{"compound": "C₁₀H₈Br₂F₂N₂Pd", "space_group": "P1̄", "method": "rev-vdW-DF2", "calculated smallest direct gap [eV]": 2.342}